Simulation summary

PET-OMAD-S (machine-learned potential) gives orthorhombic SnCd4Te5 in Immm, No. 71 (using the Pb4SnTe5 cell parameters) a lowest optical phonon at the zone centre (negative if imaginary) of -50.46 cm⁻¹.